Calculated properties

Within AK13, In2Ga2Al3As7 [R3m] is found to have a CBM effective mass of 0.12 m0.
Y3SiC [Pm-3m] was studied in PET-OMat-S (machine-learned potential) (remark: without LO-TO splitting), where its top zone-centre optical mode equals 444 cm^-1.
Rb2SBr4 [I4/mmm] was studied in MACE-MPA-0+D3(BJ) (machine-learned potential), where its bulk modulus K equals 13 GPa.
TaV2Ni6Cd3 [Cmmm] was studied in BEEF-vdW, where its density of electronic states g(E) within roughly 0.4 eV on either side of the Fermi level equals 0.913 states/eV per atom.
Zr2Ti2MoC4 [Cm] ((001)-plane biaxial strain: -1.5%) was studied in PET-MAD-S 1.6 (machine-learned potential), where its V/N equals 12.1 Å³ per atom.
BaIrIn2 [Cmcm] (under 2 GPa pressure) was studied in r2SCAN, where its longest Ir–neighbour distance in the first coordination sphere equals 3.420 Å and its volume change equals -4.009 %.
RbLi2BrCl2 [Immm] (under uniaxial strain of -0.8% in the [010] direction) was studied in HSE06, where its longest Rb–neighbour distance in the first coordination sphere equals 3.493 Å.
Within PBEsol, SnGeSi4 [Cm] is found to have a theoretical band gap of 0.25 eV.
Within PET-OMat-S (machine-learned potential), Hf5Ni3 [P4/mmm] is found to have a bulk modulus K of 130 GPa.
Within SevenNet-0 (machine-learned potential), V2NbIr3 [P4/mmm] is found to have an elastic modulus C44 of 76.51 GPa, a VRH Poisson's ratio of 0.411, a v_L (polycrystal) of 4.714 km/s, a shear sound speed (polycrystalline) of 1.834 km/s and a Θ_D (elastic) of 251.9 K.
Within HSE06, In4Al2N3As3 [P3m1] (remark: doubtful: it includes the strain energy of another functional's geometry) is found to have an E_f of -0.05 eV atom⁻¹.
Within LDA, ordered Ta0.5Nb0.5S2 [P-3m1] ((0001)-plane biaxial strain: +2%) is found to have a theoretical band gap of 0.00 eV.